Computed values

Au_1 on Mg(0001) | r2SCAN+rVV10 | nearest Mg neighbor distance at the minimum-energy binding site: 2.58 Å | height h at the preferred adsorption site, above the top atom of the clean surface: 1.60 Å | adatom local spin magnetic moment, magnitude, by Hirshfeld analysis at the energetically most favorable site: 0.00 μB | ΔE(hcp − fcc): -0.014 eV